DFT results

When CrV$_6$Ge (Pm$\bar{3}$, #200) is calculated with r2SCAN, the magnetic moment at the V site is -0.23 μ_B and the magnetic moment at the Cr site is 1.86 μ_B.
When In$_2$NiTe$_4$ (P1, #1) is calculated with r2SCAN+rVV10, the net magnetic moment μ is 0.00 Bohr magnetons per atom.
We ran r2SCAN on Sn$_2$GaSr$_8$ (C2/m, #12) and found that its volume per atom is 39.9 Å³/atom.
When AlScSi$_2$ (I$\bar{4}$m2, #119) is calculated with r2SCAN, the unscreened Drude plasma energy is 4.20 eV, the lowest bare plasma energy over all polarisations is 3.98 eV, the lowest plasmon energy is 17.37 eV, the absorptance averaged over the solar spectrum in the opaque limit is 37 %, the visible transmittance T$_{vis}$ at a film thickness of 10 nm is 11 % and the width of the photon-energy range with hyperbolic dispersion is 0.00 eV.
When MnRb$_2$GeS$_4$ (Fddd, #70) is calculated with r2SCAN+rVV10 shifted to the HSE06 gap, the n$_a$(589 nm) is 2.13, the refractive index along the b axis at 589 nm is 2.02 and the n (E ∥ c, λ = 589 nm) is 1.99.
When RbNaCa2Nb4O13 (P4/mmm) is calculated with r2SCAN, the energy above the convex hull is 41 meV/atom, the E$_{coh}$ per atom is 6.21 eV per atom and the volumetric mass density is 4.38 g/cc.
We ran r2SCAN+rVV10 on YbBaPBr (R3m, #160) and found that its mean net atomic charge of Ba from Bader analysis is 1.30 e, its mean net atomic charge of Yb from Bader analysis is 1.49 e, its mean net atomic charge of P from Bader analysis is -1.91 e and its mean net atomic charge of Br from Bader analysis is -0.88 e.
We ran r2SCAN+rVV10 on Ba$_6$As$_2$PN (P2$_1$/c, #14) and found that its electric field gradient V$_{zz}$ at N is 1.03 ×10²¹ V/m², its EFG asymmetry parameter η at the N site is 0.33, its N quadrupolar coupling magnitude is 0.509 MHz and its highest NQR transition frequency for N is 0.424 MHz.